DFT (PBEsol) predicts that a nanosheet of NbSe2Cl2 (+2% uniaxial strain in its plane, at right angles to a shortest lattice vector, other dimensions held) has an ionization potential (IP) of 5.19 eV.
hybrid DFT (HSE06) predicts that BaCu2Al (R-3m, #166) has a ΔEf of -0.22 eV/atom.
Stillinger-Weber (force field) gives CdZn3S3Se (P3m1, #156) a VRH shear modulus G of 32.10 GPa, a Young's modulus (Voigt–Reuss–Hill average) of 85.14 GPa, a single-crystal elastic constant C11 of 128.9 GPa, a single-crystal elastic constant C12 of 60.37 GPa, a single-crystal elastic constant C13 of 56.19 GPa and a single-crystal elastic constant C33 of 131.1 GPa.
DFT (r2SCAN) predicts that CaO6Br2 (C2/c) has a calculated direct gap Eg,dir of 4.453 eV.
DFT (r2SCAN) predicts that RuCo2NiAl4 (P4/mmm, #123) (+1.2% biaxial strain in the (100) plane) has a N(E) within ~0.2 eV of EF of 0.292 states/eV per atom, a spin polarization near EF of 15.93 % and a largest on-site spin moment of 0.669 μ_B.
BEEF-vdW gives IrMn (P4/mmm, #123) a N(E) within ~0.4 eV of EF of 1.097 states/eV per atom and a largest on-site spin moment of 2.579 μ_B.
MACE-MPA-0 (machine-learned potential) gives LaScGeN2O2 (P3m1) (remark: doubtful: the cell is unstable against strain in DFT) a single-crystal elastic constant C44 of 9.16 GPa and a ν_VRH of 0.402.
DFT (PBEsol) gives BaVAs2O8 (C2/m) (+0.5% biaxial strain in the (001) plane) a total magnetic moment per atom of 0.08 μB per atom.
DFT (r2SCAN) gives NbRu2Al3 (P4/mmm, #123) a mean atomic volume of 14.4 Å³/atom.
hybrid DFT (HSE06) gives LiAg2PCl6 (R3) a calculated direct gap Eg,dir of 4.415 eV.
hybrid DFT (HSE06) predicts that Mg2TiO4 (Imma) (-2.4% biaxial strain in the (010) plane, other dimensions held) has a calculated band gap of 5.16 eV.
DFT (PBEsol) predicts that CaPb3 (Pm-3m, #221) (-3% biaxial strain in the (001) plane, other dimensions held) (remark: without LO-TO splitting) has a highest optical phonon frequency at Γ of 172 1/cm.